Simulation summary

CoAlSi [Pnma, no. 62] was studied in DFT-r2SCAN, where its bulk modulus B equals 167 GPa.

KRuO3 [Pm-3m, no. 221] was studied in r2SCAN+U, where its net magnetic moment μ equals 0.00 Bohr magnetons per atom.

Within DFT-r2SCAN, Sc4As3Se [Pm-3m, no. 221] is found to have an atomic volume of 20.4 A^3/atom.

Ta5Sb4 [I4/m] was studied in DFT-r2SCAN, where its ρ equals 12.18 g cm⁻³, its decomposition energy (negative if stable) equals -36 meV/atom, its crystal binding energy relative to isolated atoms equals 5.76 eV per atom and its DOS(EF) equals 0.40 per eV per atom.

Within r2SCAN+rVV10, In4Ge4Si4AsP3 [Cm, no. 8] is found to have a formation enthalpy of -0.15 eV per atom.

Within Meep, on r2SCAN with the gap of HSE06, SrAg2SiSe4 [I222, no. 23] (gap: HSE06) is found to have a two-pitch best-focus delta of the mask of 6.3 nm and a contrast of the reticle's dense line/space pattern of 98.6 %.

Within r2SCAN, from the optical spectrum, Ba3Nb3W2O15 [P4/m] is found to have a conduction-electron plasma energy of 2.69 eV.

Within DFT-HSE06, GeSi [P63mc] (temperature: 300) is found to have a κL along c at 300 K (HSE06, phonon BTE) of 91.60 W/(m K) and an increase in lattice thermal conductivity on isotopic purification at 300 K (HSE06) of 42.1 %.

Within r2SCAN+U, Ca3Zn2V3O12 [I4_1/acd, no. 142] is found to have an atomic volume of 12.0 A^3/atom.

Within r2SCAN+rVV10, KMn2HTe2 [Pmmn, no. 59] is found to have a formation enthalpy of -0.62 eV per atom.

Within r2SCAN+rVV10, AgBi3 [R-3m] is found to have a ρ of 10.45 g cm⁻³, a decomposition energy (negative if stable) of 128 meV/atom, a crystal binding energy relative to isolated atoms of 2.57 eV per atom and a DOS(EF) of 0.47 per eV per atom.

Cs3AlBi2 [Pbca] was studied in r2SCAN+rVV10, where its atomic volume equals 46.5 A^3/atom.